DFT results

DFT (r2SCAN) run on Pt5SbTe4 [R3m] finished: volume = 24 Å³/atom
DFT (r2SCAN) run on V3GaN [Cmcm] (remark: the magnetic order is undecided) finished: largest atom-resolved magnetic moment = 0.51 Bohr magnetons, magnetic polarization J = 0.00 T, unsigned degree of spin polarisation at EF = 0.0 %, ferromagnetic stabilization energy relative to the lowest competing magnetic order = -4 meV per magnetic atom
DFT-PBE run on LiMgPS4 [I-4] finished: density ρ = 1.94 g/cm3, E_hull (compound itself excluded from the hull) = 17 meV atom⁻¹, atomisation energy per atom = 3.54 eV atom⁻¹
DFT-PBE run on Cs2OsO2Cl4 [C2/m] finished: calculated band gap = 1.7 eV